Computed values

According to r2SCAN+rVV10, Ca$_{3}$MgI$_{8}$ (calcium magnesium iodide) (R$\bar{3}$m) has an E$_{form}$ of -1.68 eV per atom.